First-principles data

rigid-ion Morse (force field) gives ZrSnSiGeO8 [Pmmm] a Voigt–Reuss–Hill shear modulus of 115.9 GPa, an isotropic Young's modulus in the Voigt–Reuss–Hill (VRH) scheme of 303.1 GPa, a highest Γ-point phonon frequency of the simulation cell of 1008 cm⁻¹, a VRH Poisson's ratio of 0.308, a polycrystalline longitudinal sound velocity of 8.567 km s⁻¹ and a polycrystalline transverse sound velocity of 4.515 km s⁻¹.
SevenNet-0 (machine-learned potential) gives Pt3NiSi4 [P2_1/m, No. 11] a Voigt–Reuss–Hill shear modulus of 32.17 GPa, an isotropic Young's modulus in the Voigt–Reuss–Hill (VRH) scheme of 90.48 GPa, a VRH Poisson's ratio of 0.406, a polycrystalline longitudinal sound velocity of 4.357 km s⁻¹, a polycrystalline transverse sound velocity of 1.731 km s⁻¹ and an elastic Debye temperature θD of 238.8 K.
PET-MAD-S 1.6 (machine-learned potential) predicts that Th2Zn [I4/mcm, No. 140] has a Voigt–Reuss–Hill shear modulus of 26.35 GPa, an isotropic Young's modulus in the Voigt–Reuss–Hill (VRH) scheme of 69.74 GPa, a stiffness matrix element C11 of 100.3 GPa, a stiffness matrix element C12 of 59.76 GPa, a stiffness matrix element C13 of 46.42 GPa and a stiffness matrix element C33 of 89.99 GPa.
MACE-MPA-0 (machine-learned potential) predicts that Mg2CdCu3O6 [Cm, No. 8] has a Voigt–Reuss–Hill shear modulus of 23.41 GPa, an isotropic Young's modulus in the Voigt–Reuss–Hill (VRH) scheme of 65.43 GPa, a highest Γ-point phonon frequency of the simulation cell of 509.1 cm⁻¹, a VRH Poisson's ratio of 0.397, a polycrystalline longitudinal sound velocity of 5.298 km s⁻¹ and a polycrystalline transverse sound velocity of 2.186 km s⁻¹.
r²SCAN gives BaAgCuO2 [C2/c, No. 15] a Voigt–Reuss–Hill shear modulus of 21.57 GPa, an isotropic Young's modulus in the Voigt–Reuss–Hill (VRH) scheme of 58.62 GPa, a VRH Poisson's ratio of 0.359, a polycrystalline longitudinal sound velocity of 3.889 km s⁻¹, a polycrystalline transverse sound velocity of 1.825 km s⁻¹ and an elastic Debye temperature θD of 235.7 K.
MACE-MPA-0+D3(BJ) (machine-learned potential) gives Hg7SeSTe5 [Cm, No. 8] a Voigt–Reuss–Hill shear modulus of 11.68 GPa, an isotropic Young's modulus in the Voigt–Reuss–Hill (VRH) scheme of 31.83 GPa, a highest Γ-point phonon frequency of the simulation cell of 224.3 cm⁻¹, an energy relative to the composition-weighted average of Hg7S2Te5 and Hg7Se2Te5 in their Cm forms of -0.212 meV atom⁻¹, a VRH Poisson's ratio of 0.363 and a polycrystalline longitudinal sound velocity of 2.653 km s⁻¹.
PET-MAD-S 1.6 (machine-learned potential) gives Ag3CrO4Br [P4/nmm, No. 129] a Voigt–Reuss–Hill shear modulus of 9.25 GPa, an isotropic Young's modulus in the Voigt–Reuss–Hill (VRH) scheme of 26.35 GPa, a stiffness matrix element C11 of 80.61 GPa, a stiffness matrix element C12 of 48.99 GPa, a stiffness matrix element C13 of 47.37 GPa and a stiffness matrix element C33 of 77.08 GPa.
PET-OMat-S (machine-learned potential) predicts that CsSnI2Br perovskite [P4/mmm, No. 123] has a Voigt–Reuss–Hill shear modulus of 7.66 GPa, an isotropic Young's modulus in the Voigt–Reuss–Hill (VRH) scheme of 20.03 GPa, a highest Γ-point phonon frequency of the simulation cell of 46.83 cm⁻¹, a VRH Poisson's ratio of 0.307, a polycrystalline longitudinal sound velocity of 2.579 km s⁻¹ and a polycrystalline transverse sound velocity of 1.360 km s⁻¹.